reaction [Hf(OH)2(H2O)6]²⁺ + C5H8O2 ⇌ [Hf(C5H7O2)(OH)(H2O)4]²⁺ + 3 H2O in aqueous solution, ligand, in any protonation state: acetylacetonate | ωB97M-V/SMD//B3LYP-D4 with 12 explicit outer waters (remark: not checked against measurements, and ωB97M-V/SMD's mean absolute error on binding constants is 1.8 log units) | log_10 K (25 °C): 8.2 | standard reaction Gibbs energy at 25 °C: -46.5 kJ mol⁻¹
gas-phase reaction Zr(MeCp)(NMe2)3 → Zr(MeCp)(NMe2)2 + NMe2 | PBE0-D3(BJ) | initial-state Zr-N bond length for the ligand that is lost: 2.069 Å | total WMBO to the leaving ligand: 0.89 | k_rel (relaxed force constant) of the bond undergoing dissociation: 252 N/m | atoms-in-molecules (AIM) charge on the leaving ligand in the reactant: -0.61 e | vertical electronic dissociation energy (unrelaxed fragments): 370 kJ mol⁻¹
amorphous InGaZnO4 generated with a cooling rate of 3 K/ps, O atom (bonded to 1 In, 1 Ga and 2 Zn; 2.98 Å from the defect) at an O vacancy (charge +2; the missing O was bonded to 1 In, 1 Ga and 2 Zn; nearest metals Zn at 2.1 Å, Zn at 2.2 Å, Ga at 2.2 Å, In at 2.3 Å and Ga at 2.9 Å) | r²SCAN (remark: not checked against measurements; a learned potential made the glass; without the cell's charged background, about 0.2 eV higher per unit of positive charge; with the core hole its sign may differ) | O 1s XPS binding energy shift (initial-state approximation) referenced to the mean of all O sites in the defect-free film: 0.35 eV | change in the atom's initial-state O 1s binding energy on introducing the defect: -0.07 eV
amorphous HfO2 with a surface OH density of 6.7 nm⁻², C atom (bonded to 2 H and 2 C; one of 2 alike) of intact adsorbed BuNH2, adsorbate coverage of 0.84 per nm² | r²SCAN ΔSCF on r²SCAN+rVV10 geometries (remark: its lab check passed, but had no case like this; one small patch, and a learned potential made the glass) | C 1s XPS peak position on a binding-energy scale zeroed at the adsorbate-free surface's vacuum level and calibrated with one measured line: 289.64 eV
substitutional N at the O site in a-InGaZnO with In:Ga:Zn = 2:3:1, at an O site with original bond lengths of 1.84 and 1.87 Å (Ga–O) and 2.07 Å (In–O), EF at the CBM, relative to ½N2 and ½O2 | HSE (remark: a learned potential made the glass; not checked against measurements, and a related check on crystals missed; a single hole may be bound too weakly; one site in one model) | E_f (q = 0): 4.59 eV
SiF4 over hydroxylated h-La2O3(0001) (hexagonal, 10.0 OH per nm²), coverage 0.83 × 10¹⁴ cm⁻², molecular state | HSE06-D3//r²SCAN+rVV10 (remark: not checked against measurements; one of several forms of this termination; the surface is metastable, as it has a lower form; a bond of the surface opens) | energy of adsorption, negative when adsorption is favorable: -2.51 eV
wurtzite-structure AlN with 8.33% of its cation sites occupied by In, (0001)-oriented film at 0% epitaxial strain, biaxial, one Al44In4N48 special quasirandom structure, uniform switching through the hexagonal layered (h-BN-type) phase | HSE06 on r²SCAN+rVV10 geometries (remark: not checked against measurements) | barrier height for polarization switching: 468.6 meV per formula unit
Mo (space group Im-3m), uniaxial tension along [111] superimposed on a constant hydrostatic pressure of 8 GPa, other stress components relaxed, stress and strain relative to the hydrostatic state | RPBE | true stress σ at a tensile strain of 1%: 2.79 GPa | true stress σ at a tensile strain of 2.5%: 6.60 GPa | true stress σ at a tensile strain of 5%: 12.0 GPa | true stress σ at a tensile strain of 7.5%: 16.6 GPa | true stress σ at a tensile strain of 10%: 20.5 GPa | true stress σ at a tensile strain of 12.5%: 23.4 GPa
a 5-layer stack of BN in Ab Bc Ca Bc Cb stacking, sites lettered from the bottom, anions in capitals | rev-vdW-DF2 with spin-orbit coupling (remark: not checked against measurements) | average electrostatic potential at the atoms of layer 2 relative to those of layer 1 (layers numbered from the bottom): 163.1 mV | average electrostatic potential at the atoms of layer 3 relative to those of layer 2 (layers numbered from the bottom): 137.1 mV | average electrostatic potential at the atoms of layer 4 relative to those of layer 3 (layers numbered from the bottom): -133.9 mV | average electrostatic potential at the atoms of layer 5 relative to those of layer 4 (layers numbered from the bottom): -30.8 mV
unmodified silver (111), ordered monolayer of the thiol C10H5F17S (R-SH → RS* + ½ H2, R = 1H,1H,2H,2H-perfluorodecyl), 1-molecule cell, 3.47 molecules/nm² | rev-vdW-DF2 (remark: this kind of calculation missed its lab check; without the metal adatoms that real thiolates bind; such changes were mostly too negative) | work function change upon coating: 1.02 eV
MgO (space group Fm-3m), Sc on Mg's site, charge +1, no free-carrier scattering | HSE06 (partly with r²SCAN force constants) + T-matrix and Boltzmann transport (remark: the same calculation in r2SCAN missed its lab check on dopants that give free carriers; the defect's scattering is probably a little low) | concentration of defects at which the phonon thermal conductivity at 300 K falls by 10%: 1e+20 per cm³
the gas-phase dissociation CF3OCF=CF2 → CF2OCFCF2 + F, parent molecule: perfluoro(methyl vinyl ether) | r²SCAN-D4//ωB97X-D3(BJ) (remark: not checked against measurements) | bond dissociation energy (BDE) at 0 K: 5.30 eV
Zr2Si (space group I4/mcm), stoichiometric crystal | r²SCAN + transition-state theory with r²SCAN vibrations (remark: this method missed its lab check on diffusion in compounds; a lower path may exist) | activation energy for net-transport (non-tracer) diffusion of whole formula units along the c axis at 300 °C: 5.58 eV | lg(D∥c/(cm²/s)) for net, non-tracer transport of complete formula units, T = 100 °C: -75.4 | lg(D∥c/(cm²/s)) for net, non-tracer transport of complete formula units, T = 300 °C: -49.1 | lg(D∥c/(cm²/s)) for net, non-tracer transport of complete formula units, T = 400 °C: -41.8 | c-axis Arrhenius prefactor of the net-transport diffusivity of formula units, non-tracer: 0.9 cm²/s | activation volume of the effective mass-transport diffusion coefficient of complete formula units, non-tracer, ∥ c: 1.17 atomic volumes
Be + Co system (two neutral atoms in free space), sign convention: + for a positive Co end, state: lowest found | scalar-relativistic r²SCAN | permanent dipole moment (PDM) at R = 0.8 Å: -2.45 D | permanent dipole moment (PDM) at R = 0.9 Å: -0.99 D | permanent dipole moment (PDM) at R = 1 Å: 0.24 D | permanent dipole moment (PDM) at R = 1.1 Å: 0.27 D | permanent dipole moment (PDM) at R = 1.2 Å: 0.67 D | permanent dipole moment (PDM) at R = 1.3 Å: 0.91 D
amorphous Al2O3 with 7.2 OH per nm², reaction O-H* + Mo(MeCp)(CO)2(NO) → O-Mo(CO)2(NO)* + MeCpH (Mo(MeCp)(CO)2(NO) = dicarbonyl(methylcyclopentadienyl)(nitrosyl)molybdenum) at a full inhibitor layer of (dimethylamino)trimethylsilane (bound by SiMe3(NMe2) + H* → SiC3H9* + C2H7N; 2.7 per nm²), 1.11 nm² cell, gas at 10 Pa | transition-state theory on rev-vdW-DF2//r²SCAN+rVV10 (remark: not checked against measurements; from a constrained structure, not a true saddle; one patch of a glass that a learned potential made; the slab has a lower form; with estimated vibrations) | Arrhenius activation energy referenced to the adsorbed state at 250 °C: 2.47 eV | base-10 logarithm of the unimolecular rate constant from the adsorbed state in s⁻¹ at 250 °C: -12.1 | lg of the reactive collision probability at the surface at 250 °C: -25.0
quartz (SiO2) (space group P3_221), V_Si, μ_tot(q = -1) = 1 μB, μ_tot(q = -2) = 0 μB, q = -1 in a metastable atomic configuration | DD-r²SCAN (remark: one charge is never the lowest (negative U); such values missed their lab check) | relaxation energy in charge state -1, from the equilibrium geometry of charge state -2: 1.43 eV | Huang–Rhys factor in charge state -1, starting from the geometry of charge state -2: 30 | accepting-mode phonon energy ħΩ for charge state -1, along the -1/-2 configuration coordinate: 40 meV | relaxation energy in charge state -2, from the equilibrium geometry of charge state -1: 1.47 eV | Huang–Rhys factor in charge state -2, starting from the geometry of charge state -1: 29 | accepting-mode phonon energy ħΩ for charge state -2, along the -1/-2 configuration coordinate: 43 meV
dissociation of adsorbed AlH3(N(CH3)3) into adsorbed AlH2(N(CH3)3) and an adsorbed H atom on the (111) surface of Cu | r²SCAN+rVV10//rev-vdW-DF2 (remark: the same calculation in rev-vdW-DF2 missed its lab check; it probably has a faster way to split) | activation barrier relative to the adsorbed reactant: 0.06 eV | apparent activation barrier, referenced to the gas-phase reactant: -1.94 eV
electron-induced dipolar dissociation of gaseous RuCl(CO) into Cl⁻ and Ru(CO)⁺ | PBE0-D3(BJ)//ωB97X-D3(BJ) (remark: not checked against measurements; a ground state's spin is unsure) | 0 K thermochemical limit for the reaction: 7.66 eV
gas-phase dissociation WCl5(PMe3) → WCl4(PMe3) + Cl | r²SCAN-D4//ωB97X-D3(BJ) (remark: not checked against measurements) | bond dissociation energy (BDE) at 0 K: 2.86 eV
gas-phase formation of SiH2ClI and AlClI2 from SiH2Cl2 and AlI3 via ligand exchange | transition-state theory with Eckart tunneling on CCSD(T)//ωB97X-D3(BJ) (remark: not checked against measurements; its basis overbinds saddles with such heavy atoms, so the barrier is probably too low) | log10 k_HPL at 100 °C (k in cm³/molecule/s): -22.2 | log10 k_HPL at 200 °C (k in cm³/molecule/s): -20.7 | log10 k_HPL at 300 °C (k in cm³/molecule/s): -19.6 | log10 k_HPL at 400 °C (k in cm³/molecule/s): -18.9
amorphous In-Ga-Zn-O (In:Ga:Zn = 5:1:3), In atom (bonded to 5 O; 2.12 Å from the defect) at an O vacancy (charge +2; the missing O was bonded to 3 In; nearest metals In at 2.1 Å, In at 2.4 Å, In at 2.5 Å, Ga at 3.1 Å and Zn at 3.5 Å) | r²SCAN (remark: not checked against measurements; a learned potential made the glass; without the cell's charged background, about 0.2 eV higher per unit of positive charge; with the core hole its sign may differ) | In 1s XPS binding energy shift (initial-state approximation) referenced to the mean of all In sites in the defect-free film: 0.21 eV | change in the atom's initial-state In 1s binding energy on introducing the defect: 0.49 eV
gas-phase abstraction Ru(C6H6)(chd) + CH3 → Ru(cyclo[CH2CHCHCHCHCH])(C6H6) + CH4, chd: 1,3-cyclohexadiene | ωB97M-V//ωB97X-D3(BJ) (remark: this method missed its lab check on transition metals' reaction enthalpies) | enthalpy of reaction at 298 K: -85.8 kJ mol⁻¹ | ΔG of reaction at 100 °C and 1 bar: -84.7 kJ mol⁻¹ | ΔG of reaction at 200 °C and 1 bar: -84.3 kJ mol⁻¹ | ΔG of reaction at 300 °C and 1 bar: -83.7 kJ mol⁻¹ | ΔG of reaction at 400 °C and 1 bar: -83.1 kJ mol⁻¹
amorphous In-Ga-Zn-O (In:Ga:Zn = 1:3:6), Ga atom (neighbours O at 1.82, 1.84, 1.85 and 1.89 Å; nearest metal Zn at 2.85 Å; 2.38 Å from the defect) at interstitial H (charge +1; as a hydroxyl; nearest metals Ga at 2.4 Å, Zn at 2.4 Å, Ga at 2.6 Å, In at 2.9 Å and Ga at 3.1 Å) | LAK ΔSCF on r²SCAN geometries (remark: not checked against measurements; a learned potential made the glass; without the cell's charged background, about 0.2 eV higher per unit of positive charge) | Ga 2p core-level binding energy shift relative to the Ga average in the defect-free film: 0.08 eV
single Cs atom on freestanding 1H-TaS2 monolayer with one S vacancy in the top S layer | RPBE on rev-vdW-DF2 geometries (remark: not checked against measurements) | Ea for penetration of the sheet from above, from the landing site: 8.69 eV | through-sheet diffusion barrier from below, starting at the landing site: 8.68 eV
(0001) surface of β-Si3N4 with NH2 and NH coverages of 6.0 and 6.0 nm⁻², surface N atom (bonded to 2 H and Si, and to Ga of the adsorbate; donating an H bond to N; level with the adsorbate-free surface's top heavy atom) beside the adsorbed product of the step N-H* + GaEt3 → N-GaEt2* + C2H6, adsorbate coverage of 0.67 per nm² | r²SCAN+rVV10 (remark: the product may have lower forms) | length of the N–H bond: 1.02 Å | length of the N–Si bond: 1.77 Å | N–Ga bond length to the adsorbate: 2.11 Å | H···N distance of the donated hydrogen bond: 2.02 Å
C2H5* → C2H4* + H* on Ni(111) | optB88-vdW//rev-vdW-DF2 (remark: not checked against measurements) | reaction energy for separately adsorbed reactants and products: -0.30 eV
HfSiO4 glass, one Kr atom, most favorable site in one cell, center to nearest glass atom 2.77 Å before insertion, shortest contact after insertion 2.85 Å for Kr–O | PBE0-D3(BJ) on r²SCAN+rVV10 geometries (remark: not checked against measurements; a learned potential made the glass) | E_sol (vs. free gas, < 0 if bound): 0.16 eV
gas-phase reaction Ir(hfac)(CO)2 + NH3 → Ir(NH2)(CO)2 + Hhfac, hfac: hexafluoroacetylacetonato | CCSD(T)//PBE0-D3(BJ) (remark: not checked against measurements) | reaction enthalpy at 298 K: 140.7 kJ mol⁻¹
gas-phase ion-pair formation e⁻ + Si(OEt)4 → Si(OEt)3⁺ + OEt⁻ + e⁻ | ωB97M-V//ωB97X-D3(BJ) (remark: not checked against measurements) | 0 K thermochemical limit for the reaction: 9.50 eV
Ca + Te system (two neutral atoms in free space), lowest electronic state found, head-on collision, vs. center-of-mass energy | scalar-relativistic Hartree-Fock (remark: not checked against measurements) | minimum internuclear distance at a collision energy of 1000 eV: 0.608 Å | minimum internuclear distance at a collision energy of 3000 eV: 0.4154 Å
the gas-phase reaction RuCpMe(CO)2 → RuMe(CO)2 + Cp | r²SCAN-D4//PBE0-D3(BJ) (remark: not checked against measurements) | bond dissociation enthalpy (BDE) at 298 K: 400.1 kJ mol⁻¹
gaseous OCH3⁻, anion of: methoxy radical | ωB97M-V//ωB97X-D3(BJ) | multiplicity of the electronic ground state: 1